First-principles data

Compound & Symmetry & Case & Theory & Remark & Result \\
\hline
Pt2Si & I4/mmm & free-standing 3.08 nm thick (001) film, 21 atomic layers, both faces Si-terminated, 300 K, current along [110] & r2SCAN meta-GGA & not checked against measurements & ballistic Landauer conductance per width 14.7 G₀/nm; ballistic electrical conductance divided by cross-section area 0.369 ×10¹⁵ S/m²; ratio of ballistic conductance per cross-sectional area to that of the bulk 0.685; σ/σ_bulk in the constant relaxation time approximation with τ = τ_bulk 0.532 \\
Si dangling bond (backed by three C) with added S near the interface of nitrided SiO2 on the polar faces of 4H-SiC & - & 0.7 Å inside 4H-SiC at interface 1 with nitrided SiO2 (Si face, (0001)) & HISS & one site in one model; shallow levels aren't counted; a lower structure may be missing; the passivant also bonds to other atoms; its depth differs with its charge & q(E_F = E_VBM), 4H-SiC 1 e; stable charge state for E_F at the 4H-SiC conduction band minimum -1 e \\
orthorhombic (Pca2_1) HfO2(001) ferroelectric capacitor with W(110) electrodes at zero bias & - & 8 cation planes thick, bcc W strained to fit the film, abrupt single-domain model, polarization counted from cubic fluorite, with 1/2 H added for each outermost cation at its top interface, polarized away from the top interface & r2SCAN+rVV10 & not checked against measurements & zero-field out-of-plane polarisation of the structure at the film centre, referenced to the cubic fluorite phase 56.8 μC cm⁻²; electric displacement field (D) at the film midplane 57.6 μC cm⁻²; out-of-plane strain ε_33 at the film's midplane (reference: bulk at the same in-plane lattice) -0.2 %; average out-of-plane polar cation–anion displacement in the bulk 0.29 Å \\
reaction Ti(CH3NCH2)(N(CH3)2)3* → Ti(N(CH3)2)3* + CH3NCH2* on Si/Ti-terminated Ti5Si3(0001) & - & - & harmonic transition-state theory on r2SCAN+rVV10//rev-vdW-DF2 & the same calculation in rev-vdW-DF2 missed its lab check on barriers; run without spin, with rev-vdW-DF2's change with spin added; the program warned about an electronic state; no saddle, as the path falls straight to the products & log10 of the forward rate constant in s⁻¹ at 200 °C 11.8; log10 of the forward rate constant in s⁻¹ at 300 °C 11.9; log10 of the forward rate constant in s⁻¹ at 400 °C 12.0; log10 of the reverse rate constant in s⁻¹ at 300 °C, per site at unit coverages -0.9 \\
α-cristobalite SiO2(101) surface with a single-silanol density of 4.9 nm⁻² & - & reaction O-Mn(C5H5)* + H2O + H2O → O-Mn(OH)* + CpH + H2O (co-reactant's ligand exchange; following O-H* + MnCp2 → O-Mn(C5H5)* + CpH; the grafted Mn is bonded to one O and one OH of the surface), surface supercell of 1.63 nm² & r2SCAN+rVV10 & the reference surface isn't in its lowest form; the reference surface relaxed to a lower form & Bader charge on the reacting Mn atom in the transition state 1.47 e \\
oxygen in-diffusion at Ru(10-10) & - & 10.1 oxygen adatoms per square nanometer (7 per cell), all left on the surface but the most weakly bound, which moves from its best buried site no deeper than 2.15 Å to its best site 2.15 to 4.3 Å deep & BEEF-vdW on rescaled rev-vdW-DF2 geometries & not checked against measurements; the saddle leads to a state with another adatom moved & overall energy barrier without zero-point correction 1.92 eV \\
zinc-blende GaAs & - & diffusion of the Sc_Ga-v_Ga complex, path: the lowest for long-range travel, charge -3 & HSE06 hybrid DFT & - & activation energy for migration 2.06 eV \\
AlSb & F-43m & recoiling Sb atom, bonded to 4 Al, 144-atom cell at 0 K, kicked along [0.17 -1 0.01], 48° from pointing at a bonded neighbour, on a line that passes 1.8 Å from the Al atom 4.8 Å ahead, one trajectory after a recoil of 14.3 eV & RPBE on r2SCAN geometries & not checked against measurements & max. PE over trajectory frames (perfect lattice taken as zero) 10.08 eV \\
P42/nmc tetragonal Hf0.75Zr0.25O2, Sc on 12.5% of cation sites, compensating O vacancies on 3.12% of O sites & - & unstressed, disorder represented by a single Hf21Zr7Sc4O62 quasirandom cell & DFT-LDA & not checked against measurements & mean optical dielectric constant 5.26 \\
wurtzite Al0.75Sc0.25N with 4.17% Ca on the cation sublattice and 4.17% O on the anion sublattice & - & zero stress, single Al34Sc12Ca2N46O2 SQS, lowest-energy unconstrained switching path found, 48 f.u. reversed & r2SCAN meta-GGA & not checked against measurements & ΔE_sw (switching barrier) 68.1 meV per formula unit \\
hydroxylated monoclinic ZrO2(001), with 7.5 bridging OH per nm² & - & surface Zr atom (bonded to 6 O, and to O of the adsorbate; 1.1 Å below the adsorbate-free surface's top heavy atom) beside the adsorbed product of the step O-Hf(C5H5)(NMe2)2* + H2O → O-Hf(C5H5)(NMe2)(OH)* + HNMe2 (earlier: HfCp(NMe2)3 binds at O-H and loses NMe2 as HNMe2), coverage 0.93 per nm² & r2SCAN on r2SCAN+rVV10 geometries & the product may have lower forms & ground-state partial charge on Zr from Bader analysis 2.65 e \\
a-In-Ga-O (cation ratio In:Ga = 2:1) & - & O atom (bonded to 2 In and 1 Ga; 3.91 Å from the defect) at an O vacancy holding one H (charge -1; as H on metal; the missing O was bonded to 2 In and 1 Ga; nearest metals Ga at 1.8 Å, In at 2.0 Å, In at 2.4 Å, In at 3.4 Å and In at 3.5 Å) & r2SCAN meta-GGA & not checked against measurements; a learned potential made the glass; it may ionize in a larger cell; metals trap two of the electrons, and in HSE06 such forms are almost never as stable as charge +1; includes a lasting rearrangement of the glass; without the cell's charged background, about 0.2 eV higher per unit of positive charge; with the core hole its sign may differ & ΔE_B(O 1s, initial state) with respect to the pristine-film O average -0.07 eV; O 1s BE shift (initial state only, same atom, defective minus pristine) 0.02 eV \\
CuI* → Cu* + I* on Al-terminated θ-CuAl2(001) with 15.7 Al/nm² preadsorbed & - & A = 1.46 nm² & rev-vdW-DF2 & the surface itself rearranges & copper-iodine distance in the activated complex (bond being broken) 3.37 Å; imaginary frequency of the transition state (magnitude, rigid slab) 17 cm⁻¹; net Bader charge of the adsorbate at the transition state -2.16 e; zero-point energy correction to the forward activation energy 0.00 eV \\
amorphous InGaZnO_x (In/Ga/Zn molar ratio 2/1/1) & - & In atom (bonded to 4 O and 1 H; to 5 O without the defect; 1.86 Å from the defect) at an O vacancy holding two H (charge 0; as two H on metals; the missing O was bonded to 1 In, 2 Ga and 1 Zn; nearest metals Ga at 1.7 Å, Zn at 1.8 Å, In at 2.2 Å, Ga at 3.1 Å and In at 3.7 Å) & LAK on r2SCAN geometries & such values missed their lab check, which had only other elements; a learned potential made the glass & QCC C_Q for In-115 217 MHz \\
corundum (Al2O3) & - & Cl-on-O substitution adjacent to a Si-on-Al substitution, charge +1, spin 1/2, about C1 symmetry, nucleus: Al with 5 O at 1.78 to 2.01 Å and 1 Cl at 2.12 Å, 4.1 Å from the atom with the most spin & DD-PBE0 on HSE06 geometries & this charge is never the stable one & aluminum-27 nuclear quadrupole coupling eQV_zz/h -5.54 MHz; Voronoi spin population of the atom 0.010 electrons \\
amorphous silicon oxycarbide with 9% C and without H, containing one interstitial Co atom & - & net charge -1, mean of per-cell minimum-energy sites & r2SCAN meta-GGA & this method missed its lab check; the glass is a bond-switching model & distance between Co and the closest atom 1.92 Å \\